gas-phase reaction between In(CH₃)₃ and NH₂ yielding In(CH₂)(CH₃)₂ and NH₃ by abstraction by transition-state theory with Eckart tunneling on CCSD(T)//ωB97X-D3(BJ) (remark: this method's rates of abstraction were about tenfold off measurements; its basis overbinds saddles with such heavy atoms, so the barrier is probably too low) => base-10 logarithm of the limiting high-pressure rate constant k_∞ in cm³ molecule⁻¹ s⁻¹ at 100 °C -15.9, base-10 logarithm of the limiting high-pressure rate constant k_∞ in cm³ molecule⁻¹ s⁻¹ at 200 °C -15.5, base-10 logarithm of the limiting high-pressure rate constant k_∞ in cm³ molecule⁻¹ s⁻¹ at 300 °C -15.1, base-10 logarithm of the limiting high-pressure rate constant k_∞ in cm³ molecule⁻¹ s⁻¹ at 400 °C -14.9
C on Si's site near the interface of nitrided SiO2 on the polar faces of 4H-SiC, 0.9 Å into the amorphous SiO2 from interface 2, the C face, (000-1), of 4H-SiC against nitrided SiO2, at a site bonded to 1 C + 3 O by TASK (remark: one site in one model; one charge is only metastable; includes a wider rearrangement of the stack; its depth differs with its charge; the same calculation in HSE06 missed its lab check) => ε(+1/0) − E_VBM, 4H-SiC -1.35 eV, ε(0/-1) − E_VBM, 4H-SiC 4.59 eV, ε(0/-2) − E_VBM, 4H-SiC 3.07 eV
wurtzite gallium(III) nitride, magnesium substitutional on gallium next to a manganese substitutional on gallium, charge 0, spin 3/2, about Cs symmetry, nucleus: Mg with 4 N at 2.02 to 2.12 Å, part of the defect, 3.18 Å from the atom with the most spin by PBEsol on HSE06 geometries => magnesium-25 quadrupole coupling constant eQV_zz/h 7.11 MHz, spin density integrated over the atom's Voronoi cell 0.005 electrons
AlCl3 adsorbed on Al/Ni-terminated NiAl(110) precovered with 3.0 Me-amd per nm², 1.64 nm² cell, Me-amd: N,N'-dimethylacetamidinate by optB88-vdW//rev-vdW-DF2 (remark: the same calculation in rev-vdW-DF2 missed its lab check on clean surfaces) => energy of adsorption (negative = exothermic) -0.91 eV
4H-silicon carbide, platinum interstitial, 4H polytype, charge state 0 by DFT-r2SCAN (remark: such values missed their lab check) => initial-state ΔE_B(C 1s), defective minus perfect crystal, for a single atom 2.0 Å from the defect centre (lower signed value of 2 site types there) -0.40 eV, initial-state C 1s core-level binding energy shift relative to the pristine crystal for an atom 2.0 Å from the defect center (higher value of 2 inequivalent site types at that distance) 0.75 eV, initial-state C 1s BE shift vs. pristine bulk (one atom, 2.2 Å from defect center) 0.45 eV, initial-state C 1s BE shift vs. pristine bulk (one atom, 2.9 Å from defect center) 0.14 eV, initial-state ΔE_B(C 1s), defective minus perfect crystal, for a single atom 3.1 Å from the defect centre (lower signed value of 2 site types there) -0.15 eV, initial-state C 1s core-level binding energy shift relative to the pristine crystal for an atom 3.1 Å from the defect center (higher value of 2 inequivalent site types at that distance) 0.26 eV
H transfer from adsorbed CH₃CH₂I to the surface, leaving adsorbed CH₃CHI, on Rh(111) already bearing 1.9 MeCp ligands per square nanometer, supercell area of 1.57 nm² by r2SCAN+rVV10//rev-vdW-DF2 (remark: the same calculation in rev-vdW-DF2 missed its lab check on clean surfaces' barriers; any barrier to entering the layer is left out; only an estimate, as no saddle converged; the slab's lower magnetic state isn't used; further bonds break past the saddle; the top lies below the separated reactants or products) => E_TS relative to the gas-phase reactant -1.06 eV
near-interface Si dangling bond (N3 backbonds) + SH, Si₃N₄ on polar GaN, amorphous Si₃N₄ on GaN(0001̄) (N face), interface no. 2, 5.1 Å from the interface into the Si₃N₄ by HISS (remark: one site in one model; a metastable level in HSE06; a lower structure may be missing; the passivant also bonds to other atoms; its rebonding leaves an atom further out short of a bond; the defect moves or rebonds away from this site; the carrier is trapped on other atoms nearby; its depth differs with its charge; the same calculation in HSE06 missed its lab check) => trap energy E_T − E_V for the +2/+1 transition, with respect to the GaN valence band 3.10 eV
Ge-Ge bond oxidation of GeH₂(GeH₃)-GeH₃ (germanium cluster model) by H₂O₂ with HF in aqueous solution, one-step oxidation mechanism, with 3 additional explicit waters, etchant as a preformed complex at 1 M by PBE0-D3(BJ)/SMD//B3LYP-D4 (remark: this method missed its lab check; the change with temperature is unreliable; B3LYP-D4 and ωB97M-V disagree, so the saddle may be misplaced; ωB97M-V's barriers for Ge and SiGe are far above those from measured etch rates) => log10 of the reaction rate per bond in 1/s from the Eyring equation at 80 °C with the preassociated etchant complex at 1 M -9.4
amorphous InGaZnO_x (In/Ga/Zn molar ratio 1/3/6), O atom (bonded to 4 Zn; 3.81 Å from the defect) at an O vacancy (charge 0; the missing O was bonded to 1 Ga and 3 Zn; nearest metals Zn at 1.5 Å, Ga at 2.2 Å, Zn at 2.4 Å, Zn at 2.6 Å and Ga at 3.1 Å) by DFT-r2SCAN (remark: not checked against measurements; a learned potential made the glass; it may ionize in a larger cell; with the core hole its sign may differ) => initial-state O 1s core-level shift (CLS) from the mean O binding energy in the defect-free film 0.17 eV, ΔE_B(O 1s, initial state) with respect to the same site in the defect-free cell -0.09 eV
amorphous InGaZnO_x (In/Ga/Zn molar ratio 5/1/6), Zn atom (neighbours O at 1.97, 2.00 and 2.08 Å; H at 1.66 Å; nearest metal Zn at 3.00 Å; 1.66 Å from the defect) at an O vacancy holding one H (charge -1; as H on metal; the missing O was bonded to 1 In, 1 Ga and 2 Zn; nearest metals Ga at 1.5 Å, Zn at 1.9 Å, In at 2.0 Å, Zn at 2.7 Å and Zn at 2.8 Å) by LAK ΔSCF on r2SCAN geometries (remark: not checked against measurements; a learned potential made the glass; it may ionize in a larger cell; metals trap two of the electrons, and in HSE06 such forms are almost never as stable as charge +1; without the cell's charged background, about 0.2 eV higher per unit of positive charge) => Zn 2p core-level shift (CLS) from the mean Zn binding energy in the pristine film 0.08 eV
lone molybdenum atom on platinum (111) carrying 25% of a monolayer of iodine by DFT-PBEsol (remark: functionals disagree on its spin; the added element's arrangement is assumed) => nearest Pt neighbor distance at the minimum-energy binding site 2.33 Å, height above the topmost atom of the clean surface at the most stable adsorption site -0.38 Å, net atomic charge from Bader analysis at the most stable site 1.07 e, adatom local spin magnetic moment, magnitude, by Hirshfeld analysis at the energetically most favorable site 0.00 μB
β-Si₃N₄(0001) carrying 6.0 Si–H/nm² and 6.0 NH/nm², one impact of a neutral 50 eV Ar atom, normally incident, aimed 0.10 Å from H at height 0.6 Å and 0.53 Å from N at depth 0.2 Å, substrate temperature 0 K, depths relative to the highest substrate atom, negative above it by r2SCAN molecular dynamics (remark: one trajectory, not a mean) => projectile depth at 0.8 fs -3.58 Å, projectile depth at 5 fs -2.93 Å, projectile depth at 9.2 fs -2.28 Å, projectile depth at 13.4 fs -1.65 Å, projectile depth at 16.6 fs -1.22 Å, projectile depth at 18.1 fs -1.04 Å
wurtzite AlN in P63mc, vanadium (V, which isn't a vacancy) on Al's site, net spin 0 μB at charge +2 and 1 μB at charge +1 by HSE06 + one-dimensional multiphonon theory (remark: other routes probably dominate; such values missed their lab check badly, and real capture can be far faster) => σ_p (direct multiphonon, 300 K, q = +1) 3.5e-23 cm², σ_p (direct multiphonon, 150 K, q = +1) 4.2e-24 cm², σ_p (direct multiphonon, 450 K, q = +1) 1.1e-22 cm², direct multiphonon hole capture coefficient at 300 K for the defect in charge state +1 3.3e-16 cm³/s, E_a(σ_p) near 300 K, q = +1 before capture 0.07 eV
amorphous Ga-Zn mixed oxide with a molar Ga-to-Zn ratio of 2:1, O atom (bonded to 3 Ga at 1.84 to 1.91 Å), quenched structure 8, no defects by LAK on r2SCAN geometries (remark: such values missed their lab check; a learned potential made the glass) => C_Q (e²qQ/h) of ¹⁷O 4.90 MHz
AlCTi₂ in P6₃/mmc, beryllium substitutional on carbon by RPBE on r2SCAN geometries (remark: not checked against measurements) => solution energy of Be relative to bulk Be and diamond 4.12 eV
amorphous In-Zn mixed oxide with a molar In-to-Zn ratio of 1:2, Zn atom (bonded to 4 O; 2.46 Å from the defect) at an O vacancy holding two H (charge +2; as one H on metal and a hydroxyl; the missing O was bonded to 2 In and 1 Zn; nearest metals Zn at 1.9 Å, In at 2.0 Å, In at 2.0 Å, In at 3.2 Å and Zn at 3.9 Å) by LAK on r2SCAN geometries (remark: such values missed their lab check; a learned potential made the glass) => ⁶⁷Zn quadrupolar coupling constant C_Q -22.7 MHz
H-saturated Si(100)-2×1 (two H per dimer, one on each Si), reaction Si-H* + Ta(NMe2)5 → Si-NMe2* + TaH(NMe2)4 (ligand's swap with surface hydrogen), cell area 1.18 nm² by HSE06-D3(BJ)//r2SCAN+rVV10 (remark: its k-points omit Γ, so the gap may be too wide) => lowest unoccupied eigenvalue of the final-state slab (E_vac = 0, any gas-phase product removed) -3.12 eV
amorphous In-Ga mixed oxide with a molar In-to-Ga ratio of 1:2, O atom (bonded to 3 Ga; 2.37 Å from the defect) at an O vacancy holding one H (charge -1; as H on metal; the missing O was bonded to 1 In and 3 Ga; nearest metals Ga at 1.4 Å, Ga at 2.0 Å, Ga at 2.3 Å, In at 3.1 Å and Ga at 3.3 Å) by LAK on r2SCAN geometries (remark: such values missed their lab check; a learned potential made the glass; metals trap two of the electrons, and in HSE06 such forms are almost never as stable as charge +1) => C_Q (e²qQ/h) of ¹⁷O 5.16 MHz
Hf at the Σ17 (410)[001] symmetric tilt grain boundary in fcc Cu, one solute atom per 0.79 nm² by DFT-r2SCAN (remark: not checked against measurements) => energy change on moving the solute from a substitutional site in bulk Cu to the free-surface site where cleavage leaves it -0.18 eV
reaction Mo((CH3)3CN)2Cl2* → Mo((CH3)3CN)2Cl* + Cl* on Mo(110) precovered with 5.7 CH3 per nm², supercell area of 1.75 nm² by harmonic transition-state theory on r2SCAN+rVV10//rev-vdW-DF2 (remark: the same calculation in rev-vdW-DF2 missed its lab check on clean surfaces' barriers; the saddle has no imaginary mode on a rigid slab; may be too fast, as any rise to the separated fragments isn't counted) => log10 of the reactive sticking coefficient at 300 °C, neglecting site blocking by the layer 0.0
[CH3][N]1[SiH2]2[N]([CH3])[C]12[CH3] adsorbed on Ni/Si-terminated NiSi(010) (axes b < a < c) by rev-vdW-DF2 (remark: this method missed its lab check; a bond is so stretched that an adsorbate may be little more than its pieces; some starts fell apart, so it may be short-lived) => formation energy relative to CH₄(g), NH₃(g), SiH₄(g) and H₂(g) 2.10 eV
3C-SiC (F-43m) with B on 1.56% of the Si sites (7.6×10²⁰ cm⁻³), periodic array of neutral dopants, at the undoped r2SCAN lattice, no spin-orbit coupling by HSE06 on r2SCAN geometries (remark: not checked against measurements) => VBM position above E_F in the charged, jellium-compensated undoped cell with the same hole count 0.107 eV
α-cristobalite SiO₂(101) with 4.9 Q³ silanols/nm², surface O atom (bonded to H and Si, and to Ga of the adsorbate; donating an H bond to O; 0.1 Å below the adsorbate-free surface's top heavy atom) beside the adsorbed product of the step O-GaCl2* + Sb(SiMe3)3 → O-GaCl(Sb(SiMe3)2)* + SiMe3Cl (earlier: GaCl3 monomer binds at O-H and loses Cl as HCl), θ = 0.61 nm⁻² by r2SCAN on r2SCAN+rVV10 geometries (remark: the product may have lower forms; less sure, as electrons probably drifted into a level that the hole pulls down) => net Bader charge of the core-ionized oxygen atom, core-hole charge included -0.91 e
an O vacancy near the interface of amorphous SiO2 on β-Ga2O3(-201), 2.9 Å into the β-Ga2O3 from interface 1, at a site bonded to 4 Ga by DFT-HSE06 (remark: one site in one model) => net magnetic moment (spin only) in charge state -2 0.00 μB, shortest Ga-Ga distance across the vacancy in charge state -2 2.47 Å
bixbyite-phase Y₂O₃ (111) surface after fluorination (3.1 × 10¹⁴ bridging F atoms/cm²), O atom (in C5HF6O2; bonded to C, and to Y of the surface; one of 2 alike) of reacted hexafluoroacetylacetone (enol) (split into C5HF6O2 (on Y) and H (on O)), θ = 0.52 nm⁻² by r2SCAN+rVV10 (remark: other products may be lower) => O-C bond distance 1.24 Å, O–Y(surf) bond length 2.40 Å, vertical offset Δz from the highest non-H atom of the pre-adsorption surface 0.8 Å
hydroxylated monoclinic HfO₂(1̄11) surface (2.3 terminal OH/nm², 2.3 bridging OH/nm²), surface O atom (bonded to 3 Hf, and to Hf of the adsorbate; 1.2 Å below the adsorbate-free surface's top heavy atom) beside the adsorbed product of the step O-Hf(NEtMe)3* + O → O-Hf(NEtMe)2(NMeCHMe)* + OH (earlier: Hf(NEtMe)4 binds at O-H and loses NEtMe as HNEtMe), θ = 0.76 nm⁻² by r2SCAN on r2SCAN+rVV10 geometries (remark: the product may have lower forms) => ground-state q_Bader(O) -1.37 e, net Bader charge of the core-ionized oxygen atom, core-hole charge included -0.84 e
rock salt Al0.67Sc0.33N with Zn on 8.33% of the cation sites and Si on 8.33% of the cation sites, stress-free, one quasi-random Al24Sc16Si4Zn4N48 cell by r2SCAN+rVV10 (remark: the same calculation in HSE06 missed its lab check) => theoretical energy gap (counting any defect levels) 1.08 eV
SiH₃SiH₂* on Co/Si-terminated CoSi(100) with Si* preadsorbed at 13.7 nm⁻², supercell area of 1.17 nm² by rev-vdW-DF2 => net charge of the adsorbed species by Bader analysis 0.06 e, ΔWF on adsorption -0.02 eV, wavenumber of the stiffest harmonic adsorbate mode 2152 1/cm
Al₃InP₄ in P4̄3m, palladium substitutional on aluminum, ordered phase of the alloy by DD-RSH-CAM => closest palladium–phosphorus distance, charge state -2 2.39 Å, displacement of Pd from the lattice site in charge state -2 0.01 Å
bare monoclinic ZrO2(-111), I atom (in I3Ti; bonded to Ti, and to 2 Zr of the surface) of reacted TiI4 (split into I3Ti (on O and Zr) and I (on Zr)), coverage 0.75 per nm² by r2SCAN ΔSCF on r2SCAN+rVV10 geometries (remark: not checked against measurements; other products may be lower) => core-level I 3d5/2 binding-energy shift (relative to I bonded to Ti in gaseous titanium tetraiodide) -1.62 eV, initial-state part of the I 3d5/2 shift (relative to I bonded to Ti in gaseous titanium tetraiodide) -0.55 eV, final-state (screening) part of the I 3d5/2 shift (relative to I bonded to Ti in gaseous titanium tetraiodide) -1.07 eV
reaction Ti(N(CH3)2)2(NH2)(Cp)* → Ti(HN(CH3)2)(N(CH3)2)Cp(NH)* on N/Ti-terminated TiN(100) by r2SCAN+rVV10//rev-vdW-DF2 (remark: the same calculation in rev-vdW-DF2 missed its lab check; further bonds break past the saddle) => forward barrier E_a,fwd, referenced to the adsorbed reactant 1.70 eV
calcium-doped HfO₂, monoclinic P21/c polymorph, 6.25% cation-site substitution, 3.12% of O sites vacant as compensation, film constrained in plane to the (111) net of the polar phase, biaxially strained by +2%, own lowest-energy orientation, alloy modeled by one Hf₃₀Ca₂O₆₂ SQS by DFT-PBEsol (remark: not checked against measurements) => energy relative to the polar o-phase (Pca2_1) film -4.2 meV per formula unit